Calculated properties

| Compound | System | Method | Remark | Result |
|---|---|---|---|---|
| amorphous In-Zn mixed oxide with a molar In-to-Zn ratio of 1:1 | O atom (neighbours In at 2.08 Å (which has 5 O), In at 2.12 Å (6 O), In at 2.12 Å (6 O)), pristine structure from quench run 5, 1 eV line broadening, absolute energy scale set by the measured peak of ZnO | r2SCAN with half a core hole | not checked against measurements; a learned potential made the glass | cross section at the 1st of 2 maxima in the O K-edge NEXAFS spectrum 1.29 Mb; σ_peak (O K-edge, 2nd of 2 peaks) 1.06 Mb |
| reduced-density amorphous InGaZnO4 (ρ = 5.24 g cm⁻³) | O atom (neighbours Ga at 1.87 Å (which has 4 O), Ga at 1.88 Å (4 O), In at 2.20 Å (5 O)), pristine structure from quench run 8, 1 eV line broadening, absolute energy scale set by the measured peak of ZnO | r2SCAN with half a core hole | not checked against measurements; a learned potential made the glass | cross section at the 1st of 3 maxima in the O K-edge NEXAFS spectrum 1.16 Mb; σ_peak (O K-edge, 2nd of 3 peaks) 1.02 Mb; σ_peak (O K-edge XAS, peak 3 of 3) 0.44 Mb |
| amorphous In-Ga mixed oxide with a molar In-to-Ga ratio of 1:5 | O atom (of a hydroxyl; neighbours Ga at 1.91 Å (which has 4 O), Ga at 1.95 Å (5 O); H at 0.992 Å; 0.99 Å from the defect) at interstitial H (charge +1; as a hydroxyl; nearest metals Ga at 2.3 Å, Ga at 2.5 Å, Ga at 2.6 Å, Ga at 2.7 Å and Ga at 2.9 Å), spectrum broadened by 1 eV, photon energies calibrated using the experimental ZnO peak | r2SCAN with half a core hole | not checked against measurements; a learned potential made the glass | cross section at the 1st of 3 maxima in the O K-edge NEXAFS spectrum 1.05 Mb; σ_peak (O K-edge, 2nd of 3 peaks) 0.93 Mb; σ_peak (O K-edge XAS, peak 3 of 3) 1.35 Mb |
| amorphous In-Ga oxide (In:Ga = 1:1) | mean spectrum of 64 random O atoms, defect-free, 1 eV broadening, energy scale calibrated to ZnO's measured peak | r2SCAN with half a core hole | not checked against measurements; a learned potential made the glass | cross section at the 1st of 2 maxima in the O K-edge NEXAFS spectrum 0.88 Mb; σ_peak (O K-edge, 2nd of 2 peaks) 0.96 Mb |
| amorphous multicomponent oxide with In, Ga and Zn cations in a mole ratio of 1:3:2 | O atom (neighbours Ga at 1.82 Å (which has 4 O), Ga at 1.88 Å (4 O), Zn at 1.96 Å (3 O); 2.97 Å from the defect) at an O vacancy (charge 0; the missing O was bonded to 1 In and 2 Zn; nearest metals Zn at 1.8 Å, In at 1.8 Å, Zn at 1.8 Å, In at 3.4 Å and In at 3.4 Å), spectrum broadened by 1 eV, photon energies calibrated using the experimental ZnO peak | LAK with a full core hole on r2SCAN geometries | not checked against measurements; a learned potential made the glass | cross section at the 1st of 2 maxima in the O K-edge NEXAFS spectrum 1.02 Mb; σ_peak (O K-edge, 2nd of 2 peaks) 0.96 Mb |
| amorphous In-Ga-Zn oxide (In:Ga:Zn = 3:2:1) | O atom (neighbours Zn at 1.99 Å (which has 4 O), In at 2.16 Å (5 O), In at 2.17 Å (6 O), In at 2.46 Å (3 O); 2.4 Å from the defect) at an O vacancy (charge 0; the missing O was bonded to 3 In and 1 Ga; nearest metals In at 1.4 Å, Ga at 2.1 Å, In at 2.3 Å, In at 2.6 Å and Zn at 3.3 Å), 1 eV broadening, energy scale calibrated to ZnO's measured peak | r2SCAN with half a core hole | not checked against measurements; a learned potential made the glass; it may ionize in a larger cell | cross section at the 1st of 2 maxima in the O K-edge NEXAFS spectrum 1.33 Mb; σ_peak (O K-edge, 2nd of 2 peaks) 0.71 Mb |
| amorphous In-Zn mixed oxide with a molar In-to-Zn ratio of 1:2 | O atom (neighbours Zn at 1.98 Å (which has 4 O), Zn at 1.99 Å (4 O), Zn at 2.00 Å (4 O), In at 2.08 Å (5 O); 2.38 Å from the defect) at an O vacancy (charge +2; the missing O was bonded to 2 In and 2 Zn; nearest metals In at 2.4 Å, Zn at 2.5 Å, Zn at 2.7 Å, In at 2.8 Å and Zn at 2.9 Å), spectrum broadened by 1 eV, photon energies calibrated using the experimental ZnO peak | LAK with a full core hole on r2SCAN geometries | not checked against measurements; a learned potential made the glass; includes a lasting rearrangement of the glass | cross section at the 1st of 5 maxima in the O K-edge NEXAFS spectrum 0.80 Mb; σ_peak (O K-edge, 2nd of 5 peaks) 0.78 Mb; σ_peak (O K-edge XAS, peak 3 of 5) 0.74 Mb; O K-edge XAS peak cross-section (peak 4 of 5) 0.42 Mb; O K-edge XAS peak cross-section (peak 5 of 5) 0.51 Mb |
| amorphous In-Ga-Zn oxide (In:Ga:Zn = 4:1:1) | O atom (neighbours Ga at 1.87 Å (which has 4 O), Ga at 1.98 Å (4 O), Zn at 2.05 Å (3 O), In at 2.18 Å (5 O); 2.54 Å from the defect) at an O vacancy (charge 0; the missing O was bonded to 2 In, 1 Ga and 1 Zn; nearest metals Zn at 1.7 Å, Ga at 1.7 Å, In at 2.4 Å, In at 2.4 Å and Ga at 3.3 Å), 1 eV broadening, energy scale calibrated to ZnO's measured peak | r2SCAN with a full core hole | not checked against measurements; a learned potential made the glass | cross section at the 1st of 3 maxima in the O K-edge NEXAFS spectrum 1.04 Mb; σ_peak (O K-edge, 2nd of 3 peaks) 1.07 Mb; σ_peak (O K-edge XAS, peak 3 of 3) 0.36 Mb |
| amorphous Ga-Zn mixed oxide with a molar Ga-to-Zn ratio of 1:1 | O atom (of a hydroxyl; neighbours Zn at 2.05 Å (which has 4 O), Zn at 2.05 Å (4 O), Ga at 2.19 Å (5 O); H at 0.977 Å; 0.98 Å from the defect) at interstitial H (charge +1; as a hydroxyl; nearest metals Zn at 2.4 Å, Zn at 2.4 Å, Zn at 2.5 Å, Ga at 2.6 Å and Ga at 2.7 Å), spectrum broadened by 1 eV, photon energies calibrated using the experimental ZnO peak | r2SCAN with a full core hole | not checked against measurements; a learned potential made the glass; includes a lasting rearrangement of the glass | O K-edge peak absorption cross section (single peak) 1.32 Mb |
| amorphous multicomponent oxide with In, Ga and Zn cations in a mole ratio of 2:1:3 | O atom (neighbours Ga at 1.89 Å (which has 4 O), Zn at 2.07 Å (5 O), Zn at 2.09 Å (4 O), In at 2.20 Å (6 O)), pristine structure from quench run 5, 1 eV line broadening, absolute energy scale set by the measured peak of ZnO | r2SCAN with a full core hole | not checked against measurements; a learned potential made the glass | cross section at the 1st of 2 maxima in the O K-edge NEXAFS spectrum 1.16 Mb; σ_peak (O K-edge, 2nd of 2 peaks) 0.96 Mb |
| amorphous multicomponent oxide with In, Ga and Zn cations in a mole ratio of 5:1:6 | O atom (neighbours Ga at 1.82 Å (which has 5 O), Zn at 1.94 Å (4 O), In at 2.10 Å (6 O)), pristine structure from quench run 6, 1 eV line broadening, absolute energy scale set by the measured peak of ZnO | r2SCAN with half a core hole | not checked against measurements; a learned potential made the glass | cross section at the 1st of 4 maxima in the O K-edge NEXAFS spectrum 0.94 Mb; σ_peak (O K-edge, 2nd of 4 peaks) 1.13 Mb; σ_peak (O K-edge XAS, peak 3 of 4) 0.85 Mb; O K-edge XAS peak cross-section (peak 4 of 4) 0.73 Mb |
| amorphous Ga-Zn mixed oxide with a molar Ga-to-Zn ratio of 2:1 | O atom (neighbours Ga at 1.84 Å (which has 4 O), Ga at 1.86 Å (4 O), Zn at 1.91 Å (4 O)), pristine structure from quench run 1, 1 eV line broadening, absolute energy scale set by the measured peak of ZnO | r2SCAN with half a core hole | not checked against measurements; a learned potential made the glass | O K-edge peak absorption cross section (single peak) 1.59 Mb |